r2SCAN on a learned potential's geometries run on single F atom inserted into amorphous Ru37Ta37N26, mean across supercells (remark: a learned potential made the glass) finished: mean jump length a along the easiest percolation path = 1.7 Å